Computed values

formula	functional	remark	segregation energy from the same defect in bulk CuAl2 (negative if bound) [eV]
diffusion of the Cu vacancy along the metastable form of the Σ5 (310)[001] symmetric tilt grain boundary in θ-CuAl2	DFT-r2SCAN	not checked against measurements; metastable, as the host can rebuild around the defect	-0.38